DFT-r2SCAN run on Ti3TaAl2 (space group No. 187) finished: K0 = 137 GPa
DFT-r2SCAN run on V7N6 (space group No. 148) finished: K0 = 297 GPa
DFT-r2SCAN run on osmium disilicide (space group No. 64) finished: K0 = 221 GPa
r2SCAN+rVV10 run on LiLaTe2 (space group R-3m) finished: K0 = 33 GPa
DFT-r2SCAN run on Mg3InN (space group No. 221) finished: K0 = 77 GPa
r2SCAN+U run on AgFe(CO3)(SeO3) (space group No. 146) finished: K0 = 85 GPa
r2SCAN+rVV10 run on In4HfSe2S6 (space group No. 160) finished: K0 = 56 GPa
r2SCAN+rVV10 run on rhenium triiodide (space group No. 59) finished: K0 = 18 GPa
DFT-r2SCAN run on spinel CuNi2S4 finished: K0 = 110 GPa
r2SCAN+rVV10 run on thorium oxycarbonate (space group No. 190) finished: K0 = 161 GPa
DFT-r2SCAN run on Co2Ni2N (space group No. 51) finished: K0 = 204 GPa
DFT-r2SCAN run on NaRhS2 (space group No. 164) finished: K0 = 76 GPa
r2SCAN+rVV10 run on CuGaGe2P4 (space group I-4) finished: K0 = 94 GPa
DFT-r2SCAN run on Ag3CrF6 (space group No. 15) finished: K0 = 63 GPa
DFT-r2SCAN run on Ta2NbAu4 (space group No. 139) finished: K0 = 185 GPa
DFT-r2SCAN run on Cu3MoAsSe3 (space group No. 160) finished: K0 = 43 GPa
DFT-r2SCAN run on ScTaGe (space group No. 139) finished: K0 = 125 GPa
DFT-r2SCAN run on Rb6Cu3Mn2TaSe4S8 (space group No. 70) finished: K0 = 20 GPa
DFT-r2SCAN run on CaTaN2 (space group No. 227) finished: K0 = 218 GPa
DFT-r2SCAN run on LuBiO2 (space group No. 166) finished: K0 = 121 GPa
r2SCAN+U run on Ni8Cr2O11 (space group No. 2) finished: K0 = 196 GPa
DFT-r2SCAN run on B10O9N4 (space group No. 38) finished: K0 = 47 GPa
r2SCAN+rVV10 run on CsPtIr2Te6 (space group No. 162) finished: K0 = 25 GPa
DFT-r2SCAN run on ordered NiGa0.75Al0.25 (space group No. 229) finished: K0 = 178 GPa
DFT-r2SCAN run on Zr2N2Te (space group P63/mmc) finished: K0 = 140 GPa
DFT-r2SCAN run on Ruddlesden-Popper Sr3Hf2O7 (space group No. 36) finished: K0 = 143 GPa
DFT-r2SCAN run on MgAl2Si2O8 (space group No. 64) finished: K0 = 193 GPa
DFT-r2SCAN run on HfRh (space group No. 63) finished: K0 = 184 GPa
DFT-r2SCAN run on Y2AlN3 (space group No. 15) finished: K0 = 151 GPa
r2SCAN+rVV10 run on Rh4GaGeAs2 (space group Pm) finished: K0 = 179 GPa
DFT-r2SCAN run on Co4IrPd4 (space group Cmcm) finished: K0 = 200 GPa
DFT-r2SCAN run on ScHf7N10 (space group No. 1) finished: K0 = 206 GPa